Simulation summary

- LiPtGa$_{2}$ intermetallic (Fm$\bar{3}$m): r²SCAN unit-cell edge length a 6.103 Å [lab value: a = 6.055 Å (filled CaF2 type)]
- titanium nitride (Fm$\bar{3}$m), step running along the [011] direction on the (100) facet, single-height unreconstructed steps separated by 13.4 Å terraces on (9 $\bar{1}$ 1), edge termination ranked second in stability by PBEsol at the centre of the chemical potential window, lowest coordination number 3 on Ti, 0.5 N atoms missing per period with respect to bulk and terraces, averaged over N sites having 5 neighbours out to 2.53 Å: GGA-PBEsol outward displacement from the bulk position normal to the vicinal surface 0.05 Å, mean signed deviation of bond lengths from their bulk values -0.1 %
- beta-gallium(III) oxide (C2/m), O$_{\mathrm{i}}$ defect, most stable geometry for each charge state: DD-r²SCAN (remark: not checked against measurements) P$_{min}$ (q = -2, E$_{F}$ at VBM), lowest principal value of the elastic dipole tensor P$_{ij}$ (P > 0 for expansion) -2.7 eV, middle principal elastic dipole moment at charge -2, Fermi level at VBM (sign convention: positive expands the crystal) 18.5 eV, maximum eigenvalue of the elastic dipole tensor P$_{ij}$ for q = -2 and E$_{F}$ = E$_{VBM}$ (positive = expansive) 23.5 eV
- stack of α-In2Se3-type In2S3 (fourfold side down), α-In2Se3-type In2S3 (fourfold side up) and α-In2Se3-type In2S3 (fourfold side down) (bottom to top) in AbBcA BcAaB AbBcA stacking, stacking listed bottom to top, anions in uppercase: r²SCAN+rVV10 (remark: not checked against measurements) a (fixed at the monolayer value) 3.868 Å, magnitude of the electrostatic potential step across a lone α-In2Se3-type In2S3 layer on this lattice 1.64 V, areal binding energy per interlayer interface 15.86 meV/Å^2, electrostatic potential jump from the vacuum below to the vacuum above -1640.6 mV, out-of-plane 2D polarization (positive upward) -14.526 pC/m
- the reaction [Al(N(CH3)2)3]2(g) + 1/2 [RhCl3]2(g) → RhAl(s) + AlCl3(g) + 6 CH3NCH2(g) + 3 H2(g): optB88-vdW//rev-vdW-DF2 (remark: this method missed its lab check, putting depositions too far uphill) reaction energy (electronic) 4.14 eV, Δ$_{r}$G at 200 °C, p$_{i}$ = 1 bar for every gas -3.24 eV, Δ$_{r}$G at 300 °C, p$_{i}$ = 1 bar for every gas -4.54 eV, Δ$_{r}$G at 400 °C, p$_{i}$ = 1 bar for every gas -5.84 eV
- abstraction reaction IrCl₃ + H → IrCl₂ + HCl in the gas phase: ωB97M-V//ωB97X-D3(BJ) Eckart transmission coefficient for the highest-energy transition state at 100 °C 1, Eckart transmission coefficient for the highest-energy transition state at 200 °C 1, Eckart transmission coefficient for the highest-energy transition state at 300 °C 1, Eckart transmission coefficient for the highest-energy transition state at 400 °C 1
- single gas-phase pair of neutral Ca and Rb atoms, lowest electronic state found, head-on collision, vs. center-of-mass energy: scalar-relativistic CCSD(T) (remark: not checked against measurements) apsis of the collision at 1000 eV 0.551 Å
- cobalt disilicide (Fm$\bar{3}$m), vacancy-mediated migration of Ni, on the Co sublattice, in a pair with one Co vacancy: optB86b-vdW on r²SCAN geometries (remark: not checked against measurements) solute–vacancy binding energy (positive = attractive) -0.01 eV
- elementary step CF$_{3}$CHO* + * → CF$_{3}$CO* + H* on Rh(111): harmonic transition-state theory on RPBE//rev-vdW-DF2 log10 of the forward rate constant in s⁻¹ at 200 °C 11.4, log10 of the forward rate constant in s⁻¹ at 300 °C 11.7, log10 of the forward rate constant in s⁻¹ at 400 °C 11.8, log10 k$_{b}$ (s⁻¹ per site, unit coverages) at 300 °C 6.5, common logarithm of the reaction probability per molecule striking the surface from the gas at 300 °C -5.7
- the aqueous cleavage of the Si-Si bond of Si(SiH3)2(OH)-SiH3 (a cluster model of silicon) by HF2⁻ with NH4⁺, 3 further explicit waters, etchant at 1 mol/L, its parts already together, associative path: r²SCAN-D4/SMD//B3LYP-D4 (remark: this method missed its lab check) Δ‡G at 25 °C (greatest increase from the reactants or any preceding local minimum) 91.1 kJ/mol, log10 of the per-bond transition state theory rate in s⁻¹ at 25 °C with 1 M preformed etchant complex -3.2
- phi-AgIn$_{2}$ (I4/mcm): PBEsol + Boltzmann transport (remark: the same calculation in r2SCAN missed its lab check) ρ$_{ph}$ along the a axis at 295 K 9.31 μΩ·cm, electrical resistivity due to phonon scattering at 295 K, current along c 10.3 μΩ·cm, average electrical resistivity over crystal directions at 295 K, phonon scattering only 9.63 μΩ·cm
- amorphous In-Ga-Zn oxide (In:Ga:Zn = 3:2:1), O atom (bonded to 2 Ga and 1 Zn; 2.88 Å from the defect) at an O vacancy holding one H (charge -1; as H on metal; the missing O was bonded to 3 In and 1 Ga; nearest metals Ga at 2.0 Å, In at 2.3 Å, In at 2.3 Å, In at 2.8 Å and Zn at 3.5 Å): HSE06 on r²SCAN geometries (remark: such values missed their lab check; a learned potential made the glass; it may ionize in a larger cell; metals trap two of the electrons, and in HSE06 such forms are almost never as stable as charge +1; includes a lasting rearrangement of the glass; the sign means little, as η is near 1) C_Q(¹⁷O) 3.68 MHz
- gaseous AsH2(iBu): PBE0-D3(BJ) As-H bond distance, center to ligand 1.520 Å, As-C bond distance, center to ligand 1.980 Å, partial charge on the central As from IAO population analysis 0.18 e, Q$_{Bader}$ of the central As 0.80 e
- silicon, Sc$_{\mathrm{i}}$ defect, most stable geometry for each charge state: HSE (remark: the spin is unsure) P$_{min}$ (q = +1, E$_{F}$ at VBM), lowest principal value of the elastic dipole tensor P$_{ij}$ (P > 0 for expansion) 7.7 eV, middle principal elastic dipole moment at charge +1, Fermi level at VBM (sign convention: positive expands the crystal) 7.7 eV, maximum eigenvalue of the elastic dipole tensor P$_{ij}$ for q = +1 and E$_{F}$ = E$_{VBM}$ (positive = expansive) 9.5 eV
- pristine Ru(0001), C atom (bonded to 3 H and Si; one of 3 alike) of intact adsorbed SiMe3(NEt2), 0.99 nm⁻² coverage: PBEsol ΔSCF on r²SCAN+rVV10 geometries (remark: not checked against measurements; the hole is probably overscreened in this small cell; a charge-transfer final state, so the main line may lie higher) core-level C 1s binding-energy shift (relative to C bonded to 3 H and Si in gaseous SiMe3(NEt2), after adding the adsorbate-free surface's work function) 0.57 eV
- additional O atom in a-W$_{2}$C, in one cell, at the most stable site, with nearby atoms W 2.07, W 2.08, W 2.12, W 2.14, W 2.19 Å away: r²SCAN (remark: a learned potential made the glass) vibrational frequency ν$_{min}$ of O (lowest of 3 modes, fixed host) 419 cm-1, ν$_{2}$ of O (fixed host, ν$_{1}$ ≤ ν$_{2}$ ≤ ν$_{3}$) 452 cm-1, vibrational frequency ν$_{max}$ of O (highest of 3 modes, fixed host) 598 cm-1
- ordered Hf$_{0.5}$Zr$_{0.5}$O$_{2}$ (Pc), Va$_{\mathrm{Hf}}$-Va$_{\mathrm{O}}$ pair, polar orthorhombic phase, Hf and Zr in alternate (001) planes, charge -1, spin 1/2, on the O site with 2 Hf and 1 Zr at a mean 2.11 Å, about C1 symmetry, nucleus: Zr with 7 O at 2.10 to 2.25 Å, 2.1 Å from the atom with the most spin: HSE (remark: this charge is never the stable one; the isotropic part lacks core polarization) ⁹¹Zr anisotropic hyperfine coupling constant b (A∥ = a + 2b) -0.84 MHz
- In$_{2}$O$_{3}$ in the amorphous phase, O atom (bonded to 4 In at 2.13 to 2.50 Å) (the higher in coupling of 2 such), quenched structure 1, no defects: LAK on r²SCAN geometries (remark: such values missed their lab check; a learned potential made the glass) C_Q(¹⁷O) 1.84 MHz
- Σ3 (110) twist grain boundary in diamond-cubic Ge: GGA-PBEsol (remark: not checked against measurements) grain boundary energy per unit area 0.557 J m-2
- the gas-phase dissociative ionization e⁻ + AlHBr2 → AlHBr + Br⁺ + 2 e⁻: ωB97M-V//ωB97X-D3(BJ) (remark: not checked against measurements) thermochemical reaction threshold ΔE(0 K) 16.01 eV
- a single Cu adatom on Cu(100) with Ti in a quarter of its top layer: transition-state theory on r²SCAN+rVV10 with PBEsol's prefactor (remark: not checked against measurements; the added element's arrangement is assumed) rate constant k$_{hop}$(25 °C) per path, easiest direction 68 s⁻¹, rate constant k$_{hop}$(100 °C) per path, easiest direction 10000 s⁻¹, rate constant k$_{hop}$(250 °C) per path, easiest direction 3.2e+06 s⁻¹, rate constant k$_{hop}$(400 °C) per path, easiest direction 7.8e+07 s⁻¹
- Mg$_{2}$Ir$_{5}$B$_{2}$As (P4/mbm), geometry optimized at the r²SCAN level: r²SCAN+SOC ballistic conductance per unit area across the (001) plane 0.567 ×10¹⁵ S/m², ballistic conductance per unit area across the (100) plane 0.222 ×10¹⁵ S/m², ballistic conductance per unit area across the (110) plane 0.228 ×10¹⁵ S/m², ballistic conductance per unit area across the (101) plane 0.542 ×10¹⁵ S/m², ballistic conductance per unit area across the (111) plane 0.521 ×10¹⁵ S/m²
- β-Si3N4 (P63/m), O on N's site next to a vacancy of N, charge +1, spin 1/2, on the N site with 3 Si at a mean 1.73 Å and the N site with 3 Si at a mean 1.74 Å, about Cs symmetry, nucleus: N with 3 Si at 1.72 to 1.74 Å, 3.52 Å from the atom with the most spin, mean of 2 alike: DD-PBE0 on HSE06 geometries (remark: this charge is never the stable one) ¹⁴N Fermi contact hyperfine constant 9.86 MHz, axial part b of the ¹⁴N hyperfine interaction (A∥ = a$_{iso}$ + 2b) 2.04 MHz, quadrupolar coupling constant C$_{Q}$ for nitrogen-14 -2.33 MHz, net unpaired spin inside the atomic Voronoi polyhedron 0.039 electrons
- gaseous WCl5(NH2)⁺, doublet, cation of: amidopentachlorotungsten: ωB97X-D3(BJ) maximum Hirshfeld spin population ρ$_{s}$(Cl) 0.06, Hirshfeld spin population ρ$_{s}$(amido) 0.90
- dissociative electron ionisation of an isolated FeOF$_{2}$ molecule into FeF$_{2}$⁺, atomic oxygen and 2 outgoing electrons: B2GP-PLYP-D3(BJ)//ωB97X-D3(BJ) (remark: not checked against measurements; the double hybrid and the other functionals disagree; spin-contaminated; an electronic state is unsure) thermochemical reaction threshold ΔE(0 K) 11.84 eV
- low-density amorphous InGaZnO$_{4}$ (5.24 g/cm³), O atom (bonded to 1 In, 1 Ga and 2 Zn; 3.68 Å from the defect) at interstitial H (charge -1; as a hydroxyl; nearest metals Zn at 2.5 Å, Ga at 2.7 Å, In at 2.9 Å, Ga at 3.3 Å and Ga at 3.6 Å): r²SCAN (remark: such values missed their lab check; a learned potential made the glass; metals trap two of the electrons, and in HSE06 such forms are almost never as stable as charge +1; includes a lasting rearrangement of the glass) C_Q(¹⁷O) 3.08 MHz, electric-field-gradient (EFG) asymmetry η 0.29
- reaction Al(CH3)2* → Al(CH3)* + CH3* on Al/Ni-terminated NiAl(110) precovered with 6.4 CH per nm², 0.94 nm² of surface per periodic cell: RPBE//rev-vdW-DF2 (remark: the layer has a lower arrangement that the search missed) energy barrier for the surface reaction from the adsorbed initial state 0.44 eV, TS energy shift, covered minus clean surface, gas-referenced -0.21 eV
- aqueous species In(C$_{2}$H$_{3}$N)(H$_{2}$O)$_{5}$³⁺, octahedral, singlet, ligand bound by 1 N; ligand, in any protonation state: acetonitrile: ωB97M-V/SMD//B3LYP-D4 with no outer waters IAO-derived charge on the indium atom 1.73 e, intrinsic atomic orbital charge on the acetonitrile ligand 0.27 e, average H2O ligand charge (IAO) 0.20 e, most positive H atomic charge (IAO) 0.451 e
- the gas-phase reaction Zr(NMe2)3(StBu) → Zr(NMe2)3 + StBu: a collision-limit estimate on r²SCAN-D4//PBE0-D3(BJ) (remark: not checked against measurements) upper bound on log10(k∞/s⁻¹) at 200 °C -20.8, upper bound on log10(k∞/s⁻¹) at 300 °C -13.7, upper bound on log10(k∞/s⁻¹) at 400 °C -8.7
- indium phosphide, As–vacancy pair moving on the P sublattice, path: the lowest for long-range travel, charge +1: r²SCAN (remark: a rival form or path lies close; this method missed its lab check) lowest principal value of the elastic dipole difference, saddle point minus orientation-averaged ground state (positive = expansive) -2.6 eV, intermediate principal value of the saddle-point elastic dipole tensor relative to the orientation-averaged ground state (positive = expansive) 1.2 eV, ΔP$_{max}$, largest principal elastic dipole of the transition state after subtracting the orientation-averaged ground-state dipole (positive for dilatation of the crystal) 14.0 eV
- defect complex of an oxygen vacancy and an added nitrogen atom near the a-Al$_{2}$O$_{3}$/a-InGa$_{3}$Zn$_{2}$O$_{8}$ heterointerface, z = 0.3 Å into amorphous InGa$_{3}$Zn$_{2}$O$_{8}$, with z = 0 at interface 1: HISS (remark: one site in one model; a metastable level in HSE06; the same calculation in HSE06 missed its lab check) E(+1/0) − E$_{V}$, with E$_{V}$ of amorphous InGa$_{3}$Zn$_{2}$O$_{8}$ 2.67 eV
- adsorbed SiCl$_{2}$OCH$_{3}$ on Si-terminated NbSi$_{2}$(10$\bar{1}$2): optB88-vdW//rev-vdW-DF2 (remark: the same calculation in rev-vdW-DF2 missed its lab check) formation energy referenced to gas-phase CH$_{4}$, H$_{2}$O, SiH$_{4}$, HCl and H$_{2}$ -2.79 eV